DFT results

Q: What does r2SCAN give for Sc6Os7Al16 (Fm-3m)?
A: The Sc-3d N(E_F) per eV per Sc atom is 0.61, the Os-5d N(E_F) per eV per Os atom is 0.52 and the Al-3p N(E_F) per eV per Al atom is 0.26.

Task: estimate the r2SCAN+U result for NiCo3O8 (C2/m).
Answer: closest Co–O contact distance 1.85 angstrom and closest Ni–O contact distance 1.86 angstrom

Task: estimate the r2SCAN+rVV10 result for (NO)(SO3Cl) (P21/c).
Answer: Bader partial charge averaged over N sites 0.94 e, Bader partial charge averaged over S sites 3.58 e, Bader partial charge averaged over Cl sites -0.25 e and Bader partial charge averaged over O sites -1.07 e

Q: What does r2SCAN+rVV10 give for BaPuBr6 (R-3)?
A: The energy above the convex hull is 52 meV per atom, the cohesive energy E_c is 3.75 eV/atom, the density is 4.85 g/cm^3 and the DFT+SOC formation energy is -1.910 eV/atom.

Q: What does r2SCAN give for AgZrMg4 (P4/mmm)?
A: The Zr-4d N(E_F) per eV per Zr atom is 1.42 and the Ag-4d N(E_F) per eV per Ag atom is 0.021.

Q: What does HSE06 give for GaPOS3 (P1)?
A: The calculated bandgap is 4.14 eV.

Task: estimate the r2SCAN result for the 193Ir Mössbauer spectrum of IrAg2F7 (C2/c).
Answer: δ(Ir) relative to metallic Ir -1.22 mm/s

Task: estimate the r2SCAN+rVV10 result for ThBaRb2Se4 (P2/m).
Answer: calculated bandgap 2.29 eV

Q: What does r2SCAN+rVV10 give for PaAcPb2Se6 (R3)?
A: The enthalpy of formation is -1.32 eV/atom.

Task: estimate the r2SCAN+rVV10 result for TlUH2F8 (P-1).
Answer: magnetization M 0.08 μB/atom

Q: What does r2SCAN give for InPd15Sc4 (P4/mmm)?
A: The ε″ (interband, 0.5 eV) is 62, the ε″ (interband, 0.75 eV) is 21, the ε″ (interband, 1 eV) is 12, the ε″ (interband, 1.25 eV) is 12, the ε″ (interband, 1.5 eV) is 15 and the ε″ (interband, 2 eV) is 25.

Task: estimate the r2SCAN+rVV10 shifted to the HSE06 gap result for C2PCl9 (R-3m).
Answer: long-wavelength limit of the optical refractive index n_∞ 1.87, optical dielectric constant 3.48, index of refraction at 589 nm 1.90, long-wavelength birefringence 0.115, double refraction for 589 nm light 0.118 and Abbe coefficient 35

Q: What does r2SCAN give for Mn2Hf (P6_3/mmc)?
A: The K/G is 1.01, the v_l is 4.43 km s⁻¹, the shear wave velocity is 2.89 km s⁻¹, the mean sound velocity v_m is 3.17 km s⁻¹, the T_D is 376 K and the κ_L,min is 0.90 W/(m K).

Q: What does r2SCAN+rVV10 give for Rb2TeBr2Cl4 (I4/m)?
A: The m* of holes parallel to the (001) plane is 2.9 m_0 and the c-axis hole effective mass is 0.72 m_0.

Task: estimate the r2SCAN result for BiK2F8 (C2/m).
Answer: net spin moment with SOC 1.00 μB per formula unit

Task: estimate the r2SCAN result for Zn9Au11Cu4 (Cmmm).
Answer: V/N 15.3 Å3/atom

Task: estimate the r2SCAN+U+rVV10 result for CrMnKCl6 (P-31c).
Answer: 3p-projected electron count per K site in the occupied bands 6.0, centre of gravity of the occupied K 3p states with respect to the top of the valence band -11.97 eV, 3d-projected electron count per Mn site in the occupied bands 5.2, centre of gravity of the occupied Mn 3d states with respect to the top of the valence band -2.61 eV, 3d-projected electron count per Cr site in the occupied bands 4.4 and centre of gravity of the occupied Cr 3d states with respect to the top of the valence band -2.58 eV

Q: What does r2SCAN give for ScZrRh6 (P63/mmc)?
A: The wavelength of the reflectance dip is 480 nm and the reflectance at the dip is 51 %.

Task: estimate the HSE06 result for U3KO9 (Cmmm).
Answer: largest magnitude of the magnetisation integrated over one U-centred atomic sphere 0.88 μ_B

Task: estimate the r2SCAN+rVV10 result for UKCsSe4 (Cmcm).
Answer: enthalpy of formation -1.31 eV/atom

Task: estimate the r2SCAN+rVV10 result for CsErZnSe3 (Cmcm).
Answer: centre of gravity of the occupied Se 4p states with respect to the top of the valence band -1.85 eV

Task: estimate the r2SCAN result for SrPd2Sn4 (Pnma).
Answer: maximum ρλ over the transport axes 31.1 ×10⁻¹⁶ Ω m²

Q: What does r2SCAN give for AuAg3Ba4 (Pmm2)?
A: The reflectance at 450 nm is 45 %, the reflectance at 550 nm is 46 %, the reflectance at 633 nm is 52 % and the reflectance at 650 nm is 54 %.

Q: What does r2SCAN give for Ca5Au2Cd (I4/mcm)?
A: The energy width ΔE of the hyperbolic window is 0.00 eV and the mean imaginary part of the interband dielectric function from 800 to 2500 nm is 38.